Simulation summary

## CrB4 in Immm, +1.6% strain along [100], no Poisson relaxation
MVS results
D(E) averaged from about 0.2 eV below to about 0.2 eV above E_F: 0.122 states/eV per atom

## ZrMo5 in P4/mmm
LDA results
D(E) averaged from about 0.2 eV below to about 0.2 eV above E_F: 0.600 states/eV per atom